Calculated properties

1. HfAu2 (P6/mmm, #191): r2SCAN volume 18.3 Å³/atom
2. CsTl2I3 (P-3m1, #164): rSCAN mean electron effective mass 0.42 m_e
3. CuTi2P3 (P-4m2, #115): PBEsol density of states within about 0.4 eV of the Fermi level 0.510 states/eV per atom, highest zone-centre vibration of the computed cell 386.7 cm⁻¹
4. Ba2MoCuN (P4/mmm, #123): HSE06 (remark: doubtful: it includes the strain energy of another functional's geometry) formation energy -0.01 eV/atom
5. SrSnSSe (Pmm2): r2SCAN mean electron effective mass 0.31 m_e
6. V4Cr (I4/m, #87): HSEsol calculated band gap 0.00 eV
7. CoAuBi3 (P21/m), +2% biaxial strain in the (001) plane: HSE06 density of states within about 0.2 eV of the Fermi level 0.368 states/eV per atom, energy relative to the unstrained cell 5.053 meV/atom, mean in-plane stress, positive in tension 1.604 GPa
8. TaMoS3Te (P3m1, #156): HSE06+D3(BJ) lowest optical phonon at the zone centre (negative if imaginary) 35.67 cm⁻¹